DFT results

When a surface Hf atom (bonded to 6 O, and to N of the adsorbate; 1.8 Å below the adsorbate-free surface's top heavy atom; one of 2 alike) beside the adsorbed product of the step O-H* + Mo(NtBu)2(NMe2)2 → O-Mo(NtBu)2(NMe2)* + HNMe2 on hydroxylated monoclinic HfO2(-111), with 2.3 terminal OH and 2.3 bridging OH per nm² (coverage 0.76 per nm²) is calculated with r²SCAN on r²SCAN+rVV10 geometries (remark: the product may have lower forms), the ground-state QTAIM charge of Hf is 2.64 e and the Hf Bader charge (core-hole state, incl. hole charge) is 2.77 e.